Calculated properties

rev-vdW-DF2 predicts that atomic O on the stepped Rh(211) surface (the most weakly bound atom of an adsorbed layer of 5.6 O atoms/nm² (4 per cell), with the others left on the surface, most stable site) has a vibrational frequency of O in the fixed host (lowest of three modes) of 234 cm⁻¹, a vibrational frequency of O in the fixed host (middle of three modes) of 359 cm⁻¹ and a vibrational frequency of O in the fixed host (highest of three modes) of 482 cm⁻¹.
rev-vdW-DF2 gives the TS for inward diffusion of O at Ru(10-10) (the most weakly bound atom of an adsorbed layer of 10.1 O atoms/nm² (7 per cell), with the others left on the surface, between its most stable site on the surface and that up to 2.15 Å deep) (remark: the saddle leads to a state with another adatom moved) a vibrational frequency of O in the fixed host (lower of two modes across the path) of 529 cm⁻¹ and a vibrational frequency of O in the fixed host (higher of two modes across the path) of 713 cm⁻¹.